{"formula": "titanium (Ti)", "sg": "P63/mmc", "case": "substitutional Ru dopant (Ru_Ti)", "xc": "r²SCAN", "atomic magnetic moment of ruthenium [μB]": 0, "defect relaxation volume [Å³]": -4.8, "shortest Ru-Ti interatomic distance [angstrom]": 2.53}